Calculated properties

[DFT-r2SCAN] amorphous In-Ga oxide (In:Ga = 1:5), Ga atom (bonded to 4 O at 1.85 to 1.88 Å) (the lower in coupling of 2 such), defect-free, quenched sample 5 (remark: such values missed their lab check; a learned potential made the glass): quadrupole interaction constant C_Q of the ⁷¹Ga nucleus = 6.6 MHz, asymmetry parameter η of the electric field gradient tensor = 0.81
[DFT-r2SCAN] a-Ga2O3, Ga atom (with a share of the trapped electrons; neighbours O at 1.88, 2.01, 2.04 and 2.34 Å; nearest metal Ga at 2.64 Å; 1.67 Å from the defect) at an O vacancy (charge 0; the missing O was bonded to 3 Ga; nearest metals Ga at 1.7 Å, Ga at 1.7 Å, Ga at 2.1 Å, Ga at 3.1 Å and Ga at 3.2 Å) (remark: such values missed their lab check; a learned potential made the glass): quadrupole interaction constant C_Q of the ⁷¹Ga nucleus = -26.3 MHz, asymmetry parameter η of the electric field gradient tensor = 0.20
[HSE06 on r²SCAN geometries] amorphous indium gallium zinc oxide with an atomic ratio of In:Ga:Zn = 5:1:6, Ga atom (bonded to 4 O; 2.71 Å from the defect) at interstitial H (charge +1; as a hydroxyl; nearest metals In at 2.5 Å, In at 2.6 Å, In at 2.7 Å, Ga at 2.7 Å and Zn at 3.0 Å) (remark: such values missed their lab check; a learned potential made the glass; the sign means little, as η is near 1): quadrupole interaction constant C_Q of the ⁷¹Ga nucleus = 18.0 MHz
[LAK on r²SCAN geometries] amorphous InGaZnO4, Ga atom (bonded to 5 O; 3.55 Å from the defect) at an O vacancy with one H 2.3 Å away (charge +1; as H on metal; the missing O was bonded to 1 In, 1 Ga and 2 Zn; the metals nearest to the vacant site are Ga at 2.0 Å, Zn at 2.2 Å, Zn at 2.4 Å, In at 3.0 Å and Ga at 3.1 Å) (remark: such values missed their lab check; a learned potential made the glass): quadrupole interaction constant C_Q of the ⁷¹Ga nucleus = -25.8 MHz
[DFT-r2SCAN] amorphous In-Ga-O with In:Ga = 3:1, Ga atom (bonded to 4 O; 3.64 Å from the defect) at an O vacancy (charge +2; the missing O was bonded to 3 In; nearest metals In at 2.2 Å, In at 2.3 Å, In at 2.4 Å, Ga at 3.6 Å and Ga at 3.8 Å) (remark: such values missed their lab check; a learned potential made the glass; includes a lasting rearrangement of the glass; the sign means little, as η is near 1): quadrupole interaction constant C_Q of the ⁷¹Ga nucleus = -12.4 MHz, asymmetry parameter η of the electric field gradient tensor = 0.97
[DFT-r2SCAN] amorphous Ga-Zn-O with Ga:Zn = 1:2, Ga atom (bonded to 4 O; 3.97 Å from the defect) at an O vacancy holding one H (charge -1; as H on metal; the missing O was bonded to 4 Zn; nearest metals Zn at 1.8 Å, Zn at 1.8 Å, Zn at 2.0 Å, Zn at 2.2 Å and Ga at 3.1 Å) (remark: such values missed their lab check; a learned potential made the glass; it may ionize in a larger cell; metals trap two of the electrons, and in HSE06 such forms are almost never as stable as charge +1): quadrupole interaction constant C_Q of the ⁷¹Ga nucleus = 13.3 MHz, asymmetry parameter η of the electric field gradient tensor = 0.12
[HSE06 on r²SCAN geometries] amorphous In-Ga-Zn oxide (In:Ga:Zn = 1:2:1), Ga atom (bonded to 5 O at 1.86 to 2.11 Å), defect-free, quenched sample 7 (remark: such values missed their lab check; a learned potential made the glass): quadrupole interaction constant C_Q of the ⁷¹Ga nucleus = -21.6 MHz
[DFT-r2SCAN] amorphous Ga-Zn oxide (Ga:Zn = 5:1), Ga atom (with a share of the trapped electrons; neighbours O at 1.84, 1.84 and 1.87 Å; nearest metal Ga at 2.39 Å; 1.76 Å from the defect) at an O vacancy with one H 2.2 Å away (charge -1; as H on metal; the missing O was bonded to 2 Ga and 1 Zn; the metals nearest to the vacant site are Ga at 1.6 Å, Ga at 1.7 Å, Zn at 2.4 Å, Ga at 3.0 Å and Ga at 3.1 Å) (remark: such values missed their lab check; a learned potential made the glass; metals trap two of the electrons): quadrupole interaction constant C_Q of the ⁷¹Ga nucleus = -12.5 MHz, asymmetry parameter η of the electric field gradient tensor = 0.63
[HSE06 on r²SCAN geometries] amorphous In-Ga oxide (In:Ga = 2:1), Ga atom (neighbours O at 1.88, 1.90, 1.95 and 2.18 Å; H at 1.68 Å; nearest metal In at 3.14 Å; 1.68 Å from the defect) at interstitial H (charge -1; as H on metal; nearest metals Ga at 1.7 Å, In at 1.9 Å, Ga at 3.0 Å, In at 3.2 Å and In at 3.4 Å) (remark: such values missed their lab check; a learned potential made the glass; the structure isn't a minimum in HSE06; usually not the lowest form at this charge): quadrupole interaction constant C_Q of the ⁷¹Ga nucleus = 28.0 MHz, asymmetry parameter η of the electric field gradient tensor = 0.79
[DFT-r2SCAN] amorphous Ga-Zn oxide (Ga:Zn = 2:1), Ga atom (neighbours O at 1.87, 1.90, 1.92, 1.95 and 2.09 Å; nearest metal Ga at 2.94 Å; 2.3 Å from the defect) at interstitial H (charge +1; as a hydroxyl; nearest metals Ga at 2.3 Å, Zn at 2.5 Å, Zn at 2.5 Å, Ga at 2.9 Å and Ga at 3.1 Å) (remark: such values missed their lab check; a learned potential made the glass): quadrupole interaction constant C_Q of the ⁷¹Ga nucleus = 32.5 MHz, asymmetry parameter η of the electric field gradient tensor = 0.43
[LAK on r²SCAN geometries] amorphous In-Ga-Zn oxide (In:Ga:Zn = 2:3:1), Ga atom (bonded to 4 O; 2.61 Å from the defect) at interstitial H (charge +1; as a hydroxyl; nearest metals Zn at 2.3 Å, Ga at 2.6 Å, In at 2.6 Å, In at 2.7 Å and Ga at 2.9 Å) (remark: such values missed their lab check; a learned potential made the glass): quadrupole interaction constant C_Q of the ⁷¹Ga nucleus = 15.1 MHz
[DFT-r2SCAN] amorphous indium gallium zinc oxide with an atomic ratio of In:Ga:Zn = 1:4:1, Ga atom (bonded to 6 O at 1.90 to 2.21 Å), defect-free, quenched sample 8 (remark: such values missed their lab check; a learned potential made the glass): quadrupole interaction constant C_Q of the ⁷¹Ga nucleus = 26.1 MHz, asymmetry parameter η of the electric field gradient tensor = 0.17
[LAK on r²SCAN geometries] amorphous indium gallium zinc oxide with an atomic ratio of In:Ga:Zn = 1:1:2, Ga atom (bonded to 4 O; 3.00 Å from the defect) at an O vacancy (charge +2; the missing O was bonded to 2 In, 1 Ga and 1 Zn; nearest metals In at 2.3 Å, Zn at 2.5 Å, Ga at 2.8 Å, In at 2.8 Å and Ga at 3.0 Å) (remark: such values missed their lab check; a learned potential made the glass): quadrupole interaction constant C_Q of the ⁷¹Ga nucleus = 13.0 MHz
[DFT-r2SCAN] amorphous Ga-Zn oxide (Ga:Zn = 1:5), Ga atom (bonded to 4 O; 2.86 Å from the defect) at an O vacancy holding one H (charge +1; as H on metal; the missing O was bonded to 2 Ga and 1 Zn; nearest metals Ga at 1.7 Å, Zn at 2.0 Å, Ga at 2.9 Å, Zn at 3.1 Å and Ga at 3.4 Å) (remark: such values missed their lab check; a learned potential made the glass): quadrupole interaction constant C_Q of the ⁷¹Ga nucleus = -18.3 MHz, asymmetry parameter η of the electric field gradient tensor = 0.02
[DFT-r2SCAN] amorphous indium gallium zinc oxide with an atomic ratio of In:Ga:Zn = 3:2:1, Ga atom (bonded to 4 O; 3.00 Å from the defect) at interstitial H (charge -1; as H on metal; nearest metals Zn at 1.8 Å, In at 1.9 Å, Ga at 2.6 Å, Ga at 3.0 Å and In at 3.0 Å) (remark: such values missed their lab check; a learned potential made the glass; usually not the lowest form at this charge): quadrupole interaction constant C_Q of the ⁷¹Ga nucleus = -8.7 MHz, asymmetry parameter η of the electric field gradient tensor = 0.88
[DFT-r2SCAN] amorphous In-Ga-O with In:Ga = 1:2, Ga atom (bonded to 4 O at 1.80 to 1.87 Å) (the lower in coupling of 2 such), defect-free, quenched sample 8 (remark: such values missed their lab check; a learned potential made the glass): quadrupole interaction constant C_Q of the ⁷¹Ga nucleus = 13.4 MHz, asymmetry parameter η of the electric field gradient tensor = 0.76
[DFT-r2SCAN] amorphous In-Ga oxide (In:Ga = 1:1), Ga atom (bonded to 4 O; to 5 O without the defect; 2.52 Å from the defect) at an O vacancy (charge 0; the missing O was bonded to 1 In and 2 Ga; nearest metals In at 1.5 Å, Ga at 1.8 Å, Ga at 2.5 Å, Ga at 3.0 Å and Ga at 3.6 Å) (remark: such values missed their lab check; a learned potential made the glass): quadrupole interaction constant C_Q of the ⁷¹Ga nucleus = -30.8 MHz, asymmetry parameter η of the electric field gradient tensor = 0.26
[DFT-r2SCAN] amorphous Ga-Zn oxide (Ga:Zn = 1:1), Ga atom (with a share of the trapped electrons; neighbours O at 1.88, 1.91 and 1.92 Å; nearest metal Ga at 2.54 Å; 1.66 Å from the defect) at an O vacancy (charge 0; the missing O was bonded to 2 Ga and 1 Zn; nearest metals Ga at 1.5 Å, Ga at 1.7 Å, Zn at 2.5 Å, Ga at 3.5 Å and Ga at 3.8 Å) (remark: such values missed their lab check; a learned potential made the glass): quadrupole interaction constant C_Q of the ⁷¹Ga nucleus = -14.4 MHz, asymmetry parameter η of the electric field gradient tensor = 0.80
[DFT-r2SCAN] amorphous indium gallium zinc oxide with an atomic ratio of In:Ga:Zn = 1:1:4, Ga atom (bonded to 4 O; 3.26 Å from the defect) at interstitial H (charge -1; as a hydroxyl; nearest metals Zn at 2.3 Å, Zn at 2.5 Å, Zn at 2.5 Å, Zn at 2.6 Å and Ga at 2.9 Å) (remark: such values missed their lab check; a learned potential made the glass; it may ionize in a larger cell; metals trap two of the electrons, and in HSE06 such forms are almost never as stable as charge +1; includes a lasting rearrangement of the glass): quadrupole interaction constant C_Q of the ⁷¹Ga nucleus = -19.9 MHz, asymmetry parameter η of the electric field gradient tensor = 0.60
[HSE06 on r²SCAN geometries] amorphous indium gallium zinc oxide with an atomic ratio of In:Ga:Zn = 10:1:1, Ga atom (with a share of the trapped electrons; neighbours O at 1.89, 1.89 and 1.95 Å; nearest metal In at 2.88 Å; 1.5 Å from the defect) at an O vacancy (charge 0; the missing O was bonded to 3 In and 1 Ga; nearest metals Ga at 1.5 Å, In at 2.2 Å, In at 2.2 Å, In at 2.8 Å and In at 3.6 Å) (remark: such values missed their lab check; a learned potential made the glass; the structure isn't a minimum in HSE06; includes a lasting rearrangement of the glass; the sign means little, as η is near 1): quadrupole interaction constant C_Q of the ⁷¹Ga nucleus = 16.4 MHz, asymmetry parameter η of the electric field gradient tensor = 0.94
[HSE06 on r²SCAN geometries] amorphous indium gallium zinc oxide with an atomic ratio of In:Ga:Zn = 2:1:1, Ga atom (bonded to 4 O; 3.97 Å from the defect) at interstitial H (charge +1; as a hydroxyl; nearest metals Ga at 2.3 Å, In at 2.6 Å, In at 2.8 Å, Ga at 3.1 Å and In at 3.2 Å) (remark: such values missed their lab check; a learned potential made the glass; includes a lasting rearrangement of the glass): quadrupole interaction constant C_Q of the ⁷¹Ga nucleus = 22.3 MHz